CsSrBiBr6 (space group P312, #149) (under biaxial strain of +0.8% in the (11-20) plane) was studied in DFT-PBEsol, where its lowest optical phonon at the zone centre (negative if imaginary) equals 13.41 cm⁻¹, its mean electronic relative permittivity equals 3.101 and its long-wavelength refractive index (mean over directions) equals 1.761.